DFT results

compound & case & method & remark & result \\
\hline
4H-silicon carbide & Rh interstitial (Rh_i), 4H structure, defect charge +1, spin state S = 1, point group ≈ C_3v & r2SCAN on HSE06 geometries & the ground state is unsure & combined contribution of all carbon atoms to the net spin magnetisation 0.55 electrons; combined contribution of all rhodium atoms to the net spin magnetisation 1.04 electrons; combined contribution of all silicon atoms to the net spin magnetisation 0.40 electrons \\
cubic diamond (carbon) & Cr substitutional (Cr_C), charge state -1, S = 1/2, approximately D2d symmetry & DD-PBE0 on HSE06 geometries & - & combined contribution of all carbon atoms to the net spin magnetisation 0.06 electrons; combined contribution of all chromium atoms to the net spin magnetisation 0.94 electrons \\